{"compound": "MgZnGe2O6", "space_group": "R3, rhombohedral", "method": "PBE", "atomic volume [A^3/atom]": 10.2}
{"compound": "Pt2InAs", "space_group": "Pmn21, orthorhombic", "method": "MACE-MPA-0 (machine-learned potential)", "atomic volume [A^3/atom]": 18.5}